Simulation summary

* ScNi5 [Cmmm]: DFT (r2SCAN) heat of formation -0.21 eV/atom
* Cu$_{2}$Zr$_{2}$GeSiAs$_{2}$ [#115]: OFR2 (remark: doubtful: it includes the strain energy of another functional's geometry) heat of formation -0.65 eV/atom